Calculated properties

## monoclinic HfTeS4 in C2/m, no. 12
LDA results
remark: doubtful
CBM effective mass: 0.37 m0

## rhombohedral SrBi2ZrO6 in R-3, no. 148
r2SCAN results
remark: doubtful
CBM effective mass: 0.69 m0

## monoclinic ordered AgInSe1.5Te0.5 in C2, no. 5
AK13 results
CBM effective mass: 0.16 m0

## Cs2SrMgBr6 in Fm-3m
r2SCAN results
CBM effective mass: 0.32 m0

## K2TeBr4I2 in I4/mmm
HSE06 results
CBM effective mass: 0.37 m0

## rhombohedral MgAl4As4Se in R3m, no. 160
optB88-vdW results
CBM effective mass: 0.35 m0

## Cd2Zn3SSe4 in R3m
TASK results
CBM effective mass: 0.17 m0

## InGa4P5 in R3m
r2SCAN results
CBM effective mass: 0.21 m0

## CsK2AsO4 in I-42m
PBEsol results
CBM effective mass: 0.43 m0

## orthorhombic SrMg2Se3 in Immm, no. 71
r2SCAN results
CBM effective mass: 0.19 m0

## tetragonal ordered Mg0.25Cd0.25Zn0.5O in I-42m, no. 121
PBEsol results
CBM effective mass: 0.17 m0

## Cs2AgIrCl6 in P-3m1
MS-PBEl results
CBM effective mass: 1.80 m0

## rhombohedral Ti2Fe3P2 in R3m, no. 160
TASK results
remark: doubtful
CBM effective mass: 2.77 m0

## triclinic HfSe2Cl2 in P-1, no. 2
optB88-vdW results
CBM effective mass: 1.02 m0

## tetragonal CdCN2 in I-42d, no. 122
PBEsol results
CBM effective mass: 0.83 m0

## tetragonal CuAl3As2Se2 in P-4m2, no. 115
HSE06 results
CBM effective mass: 0.23 m0

## tetragonal PbCaF4 in P4/mmm, no. 123
LDA results
CBM effective mass: 0.82 m0

## tetragonal ordered In0.25Ga0.25Al0.5Sb in P-4m2, no. 115
SCAN results
remark: doubtful
CBM effective mass: 0.12 m0

## tetragonal Cs2GaF5 in P4/mmm, no. 123
HISS results
CBM effective mass: 0.58 m0

## cubic LiNbOsSi in F-43m, no. 216
mBEEF results
CBM effective mass: 0.30 m0

## Al2In2AsSb3 in C2
PBEsol results
CBM effective mass: 0.04 m0

## tetragonal AgAlGeSe4 in I-4, no. 82
LDA results
remark: doubtful
CBM effective mass: 0.46 m0

## KRbS in P42/mmc
r²SCAN+rVV10 results
CBM effective mass: 0.36 m0

## chalcopyrite BeGeN2
LAK results
CBM effective mass: 0.39 m0